First-principles data

We ran r2SCAN+rVV10 on monoclinic PaZrSe4 in C2/m, monoclinic and found that its energy of formation is -1.5 eV per atom.

We ran r²SCAN on orthorhombic Ba5Pt2GaO11 in Pnma, orthorhombic and found that its nearest neighbours (Ga–O) is 1.80 Å, its nearest neighbours (Pt–O) is 1.95 Å and its nearest neighbours (Ba–O) is 2.48 Å.